Calculated properties

Formula & Symmetry & Theory & Result \\
\hline
BiPb3Pt & No. 136 & r²SCAN+rVV10 & imaginary part of the interband dielectric function at 3 eV 16; imaginary part of the interband dielectric function at 5 eV 6.2 \\
MnYbGe & No. 189 & r2SCAN & imaginary part of the interband dielectric function at 0.5 eV 21; imaginary part of the interband dielectric function at 0.75 eV 23; imaginary part of the interband dielectric function at 1 eV 22; imaginary part of the interband dielectric function at 1.25 eV 18; imaginary part of the interband dielectric function at 1.5 eV 17; imaginary part of the interband dielectric function at 2 eV 20 \\
Au2YSb & No. 139 & r2SCAN & imaginary part of the interband dielectric function at 0.5 eV 19; imaginary part of the interband dielectric function at 0.75 eV 22; imaginary part of the interband dielectric function at 1 eV 34; imaginary part of the interband dielectric function at 1.25 eV 30; imaginary part of the interband dielectric function at 1.5 eV 23; imaginary part of the interband dielectric function at 2 eV 22 \\
Sc3Zr2Zn3 & Immm & r2SCAN & imaginary part of the interband dielectric function at 0.5 eV 61; imaginary part of the interband dielectric function at 0.75 eV 41; imaginary part of the interband dielectric function at 1 eV 31; imaginary part of the interband dielectric function at 1.25 eV 28; imaginary part of the interband dielectric function at 1.5 eV 23; imaginary part of the interband dielectric function at 2 eV 21 \\
In4Au3PtBa2 & No. 115 & r2SCAN & imaginary part of the interband dielectric function at 0.5 eV 72; imaginary part of the interband dielectric function at 0.75 eV 49; imaginary part of the interband dielectric function at 1 eV 38; imaginary part of the interband dielectric function at 1.25 eV 28; imaginary part of the interband dielectric function at 1.5 eV 26; imaginary part of the interband dielectric function at 2 eV 14 \\
Zr8C4ON3 & No. 166 & r2SCAN & imaginary part of the interband dielectric function at 0.5 eV 56; imaginary part of the interband dielectric function at 0.75 eV 19; imaginary part of the interband dielectric function at 1 eV 10; imaginary part of the interband dielectric function at 1.25 eV 16; imaginary part of the interband dielectric function at 1.5 eV 7.8; imaginary part of the interband dielectric function at 2 eV 3.8 \\
AlTa3C2 MAX phase & - & r2SCAN & imaginary part of the interband dielectric function at 3 eV 17; imaginary part of the interband dielectric function at 5 eV 10 \\
Co4Nb3B7 & No. 63 & r2SCAN & imaginary part of the interband dielectric function at 3 eV 15; imaginary part of the interband dielectric function at 5 eV 12 \\